Crystal	Space group	System	Method	Median mean free path of heat-carrying phonons [nm]	Median speed of heat-carrying phonons [km s⁻¹]	Median lifetime of the phonons responsible for heat conduction [ps]
TaNiO<sub>4</sub>	I4<sub>1</sub>md	temperature: 600 K	r²SCAN+U	18	2.7	5.5